Task: estimate the HSE06-D3(BJ)//r²SCAN+rVV10 result for the reaction N-H* + Ru(EtCp)2 → N-Ru(EtCp)* + EtCpH (Ru(EtCp)2 = bis(ethylcyclopentadienyl)ruthenium) at a full inhibitor layer of (3-aminopropyl)triethoxysilane (bound by APTES → SiC9H22NO3* + H*; 1.7 per nm²), less one molecule per cell, on amorphous Si3N4 with 4.3 NH2 and 4.3 NH per nm² (1.16 nm² cell) (remark: not checked against measurements; its edge-sharing tetrahedra may be unusually reactive; one patch of a glass that a learned potential made; the slab has a lower form).
Answer: ΔEr for forming the adsorbed products from the non-interacting reactants 1.11 eV

Task: estimate the transition-state theory on optB88-vdW//r²SCAN+rVV10 result for the reaction O-H* + MoO2Cl2 → O-MoO2Cl* + HCl at a full inhibitor layer of aniline (bound by aniline + OH* → C6H6N* + H2O; 3.6 per nm²) on Co native oxide surface model: wurtzite CoO(0001), 5.7 OH/nm², all bridging (1.40 nm² supercell, gas pressure 10 Pa) (remark: not checked against measurements; this method nearly closes the oxide's gap; with estimated vibrations).
Answer: Arrhenius Ea of the reaction from the adsorbed state at 400 °C 0.75 eV, log10 of the forward rate constant from the adsorbed state (s⁻¹) at 400 °C 7.6, log10(k_−1/s⁻¹) for the reverse step at 400 °C 9.2, EA (Arrhenius) for volatile product desorption at 400 °C 0.46 eV, log10 of the desorption rate constant of the gaseous product in s⁻¹ at 400 °C 12.2 and log10 γ (γ = reaction probability per collision) at 400 °C 0.0

Task: estimate the transition-state theory on rev-vdW-DF2//r²SCAN+rVV10 result for the reaction C2H5S* + H2 → C2H6S + H* at a full inhibitor layer of diethyl sulfide (bound by Et2S → C2H5S* + C2H5*; 2.5 per nm²) on clean Ru(0001) (1.57 nm² supercell, gas pressure 10 Pa) (remark: r2SCAN+rVV10 missed its lab check on layers' densities and losses; a bond of the adsorbed molecule is much longer than in the gas; the reference surface relaxed to a lower form).
Answer: Arrhenius Ea of the reaction from the adsorbed state at 250 °C 1.24 eV and log10 of the forward rate constant from the adsorbed state (s⁻¹) at 250 °C 0.5

Task: estimate the transition-state theory on r²SCAN+rVV10 result for the reaction HfCl4 → HfCl3* + Cl* at a full inhibitor layer of acetone (bound by acetone → C3H5O* + ½ H2; 4.7 per nm²), less one molecule per cell, on clean W(110) (1.48 nm² supercell, gas pressure 10 Pa) (remark: not checked against measurements; a lower path may exist; from a constrained structure, not a true saddle; no saddle was found; with estimated vibrations).
Answer: log10 of the forward rate per site in s⁻¹ at 250 °C, ignoring the reverse reaction 4.1

Q: What does r²SCAN+rVV10 give for the reaction [C3H4F3S]* + Ru(EtCp)2 → EtCp* + [C3H4F3S]Ru(EtCp) (Ru(EtCp)2 = bis(ethylcyclopentadienyl)ruthenium) at a full inhibitor layer of CF3C2H4SH (bound by CF3C2H4SH → C3H4SF3* + ½ H2; 5.6 per nm²), less one molecule per cell, on bare TiN(100) (1.78 nm² cell) (remark: not checked against measurements; from a constrained structure, not a true saddle)?
A: The ΔE‡ relative to the separated reactants is 5.31 eV and the ETS − EIS, with the adsorbed state as initial state (IS) is 6.02 eV.

Q: What does RPBE//r²SCAN+rVV10 give for the reaction C2F3O2* + H2O → CF3COOH + OH* at a full inhibitor layer of CF3COOH (bound by CF3COOH → C2O2F3* + ½ H2; 6.1 per nm²) on clean Cu(111) (A = 1.48 nm² per cell) (remark: r2SCAN+rVV10 missed its lab check on layers' densities and losses; includes a rearrangement of the surface)?
A: The ETS − EIS, with the adsorbed state as initial state (IS) is 0.57 eV.

Q: What does optB88-vdW//r²SCAN+rVV10 give for the reaction MoF6 → MoF4* + F* + F* at a full inhibitor layer of bis(dimethylamino)dimethylsilane (bound by SiMe2(NMe2)2 → SiC6H17N2* + ½ H2; 2.0 per nm²), less one molecule per cell, on clean Mo(110) (A = 1.54 nm² per cell) (remark: not checked against measurements)?
A: The ΔEr for forming the adsorbed products from the non-interacting reactants is -5.48 eV.

Task: estimate the transition-state theory on HSE06-D3(BJ)//r²SCAN+rVV10 result for the reaction O-H* + ZnEt2 → O-ZnEt* + C2H6 (ZnEt2 = diethylzinc) on amorphous HfO2 with 6.7 OH per nm² (1.19 nm² cell, gas at 10 Pa) (remark: r2SCAN+rVV10 missed its lab check on sticking probabilities; one patch of a glass that a learned potential made).
Answer: Arrhenius Ea of the reaction from the adsorbed state at 250 °C 0.61 eV, log10 of the forward rate constant from the adsorbed state (s⁻¹) at 250 °C 6.1, log10(k_−1/s⁻¹) for the reverse step at 250 °C -3.9 and log10 γ (γ = reaction probability per collision) at 250 °C -0.8

Q: What does transition-state theory on HSE06-D3(BJ)//r²SCAN+rVV10 give for the reaction Mo(MeCp)(CO)2(NO) → Mo(MeCp)(CO)(NO)* + CO (Mo(MeCp)(CO)2(NO) = dicarbonyl(methylcyclopentadienyl)(nitrosyl)molybdenum) on amorphous MoO3 with 4.1 × 10¹⁴ OH/cm² (model of Mo native oxide) (1.46 nm² supercell, gas pressure 10 Pa) (remark: r2SCAN+rVV10 missed its lab check on sticking probabilities; an upper limit; from a constrained structure, not a true saddle; one patch of a glass that a learned potential made; with estimated vibrations)?
A: The Arrhenius Ea of the reaction from the adsorbed state at 250 °C is 0.78 eV and the log10 of the forward rate constant from the adsorbed state (s⁻¹) at 250 °C is 4.5.

Q: What does transition-state theory on rev-vdW-DF2//r²SCAN+rVV10 give for dicobalt hexacarbonyl tert-butylacetylene adsorbed on methyl-functionalized amorphous SiO2 (model of SiOCH) with 2.8 Si-CH3/nm² and 1.4 OH/nm² (1.45 nm² supercell, gas pressure 10 Pa) (remark: not checked against measurements; one patch of a glass that a learned potential made; the slab may have a lower form)?
A: The log10 of the equilibrium fractional coverage of the molecular (non-dissociated) precursor state at 250 °C, ignoring its reactions is -9.2.

Task: estimate the transition-state theory on ωB97M-V//r²SCAN+rVV10 result for the reaction N-H* + Hf(MeCp)2Me(OMe) → N-Hf(MeCp)2(OMe)* + CH4 (Hf(MeCp)2Me(OMe) = methoxo(methyl)bis(methylcyclopentadienyl)hafnium) on 2×1 reconstruction of Si(100) with one NH2 and one H coadsorbed on each dimer and NH2 at the same end of every dimer in a row (1.18 nm² supercell, gas pressure 10 Pa) (remark: r2SCAN+rVV10 missed its lab check on sticking probabilities).
Answer: log10(k_−1/s⁻¹) for the reverse step at 250 °C -8.9 and log10 γ (γ = reaction probability per collision) at 250 °C -10.9

Q: What does RPBE//r²SCAN+rVV10 give for the reaction Hf(NEtMe)4 → C12H31HfN4* + H* (by C-H scission, with the H going to the surface's N; Hf(NEtMe)4 = tetrakis(ethylmethylamido)hafnium) on bare cubic TaN(100), distorted (1.54 nm² cell) (remark: r2SCAN+rVV10 missed its lab check on barriers; a structure isn't fully relaxed; its electronic state is in doubt; the ideal slab's distortion is peculiar to this cell)?
A: The ETS − EIS, with the adsorbed state as initial state (IS) is 1.12 eV and the ΔE‡ relative to the separated reactants is 1.54 eV.

Task: estimate the transition-state theory on optB88-vdW//r²SCAN+rVV10 result for the reaction O-H* + Ru(PhEt)(Et-chd) → O-Ru(Et-chd)(PhEt·H)* (Ru(PhEt)(Et-chd) = (1-ethyl-1,4-cyclohexadiene)(ethylbenzene)ruthenium) on amorphous WO3 with 4.1 × 10¹⁴ OH/cm² (model of W native oxide) (1.46 nm² supercell, gas pressure 10 Pa) (remark: r2SCAN+rVV10 missed its lab check on sticking probabilities; a lower path may exist; an electron probably moves on adsorption; crowded by its periodic images; one patch of a glass that a learned potential made; the adsorbed molecule is an ion; with estimated vibrations).
Answer: log10 of the forward rate constant from the adsorbed state (s⁻¹) at 250 °C 4.8

Task: estimate the transition-state theory on optB88-vdW//r²SCAN+rVV10 result for the reaction Ru(C6H6)(chd) → Ru(C6H6)* + chd (Ru(C6H6)(chd) = (benzene)(1,3-cyclohexadiene)ruthenium) on m-ZrO2(-111) hydroxylated with 4.5 bridging OH nm⁻² (1.33 nm² supercell, gas pressure 10 Pa) (remark: r2SCAN+rVV10 missed its lab check on sticking probabilities; a lower path may exist).
Answer: common logarithm of the net per-site reaction rate in s⁻¹ at 150 °C, competition from other reactions ignored -13.6, common logarithm of the net per-site reaction rate in s⁻¹ at 250 °C, competition from other reactions ignored -11.2, common logarithm of the net per-site reaction rate in s⁻¹ at 350 °C, competition from other reactions ignored -9.6 and common logarithm of the net per-site reaction rate in s⁻¹ at 450 °C, competition from other reactions ignored -8.4

Task: estimate the transition-state theory on optB88-vdW//r²SCAN+rVV10 result for the reaction C4H9S* + H2O → BuSH + OH* at a full inhibitor layer of butanethiol (bound by BuSH → C4H9S* + ½ H2; 5.4 per nm²) on clean Pt(111) (1.67 nm² supercell, gas pressure 10 Pa) (remark: r2SCAN+rVV10 missed its lab check on layers' densities and losses; the reference surface relaxed to a lower form).
Answer: Arrhenius Ea of the reaction from the adsorbed state at 250 °C 1.70 eV, log10 of the forward rate constant from the adsorbed state (s⁻¹) at 250 °C -4.3, log10(k_−1/s⁻¹) for the reverse step at 250 °C 12.9 and log10 γ (γ = reaction probability per collision) at 250 °C -18.8

Task: estimate the transition-state theory on r²SCAN+rVV10 result for MoO2Cl2 adsorbed on a full inhibitor layer of trimethoxy(phenyl)silane (bound by SiPh(OMe)3 + H* → SiC8H11O2* + CH4O; 1.8 per nm²), less one molecule per cell, on a-Al2O3 with a surface OH coverage of 7.2 per nm² (1.11 nm² supercell, gas pressure 10 Pa) (remark: not checked against measurements; one patch of a glass that a learned potential made; the slab has a lower form; with estimated vibrations).
Answer: log10 of the equilibrium fractional coverage of the molecular (non-dissociated) precursor state at 400 °C, ignoring its reactions -3.2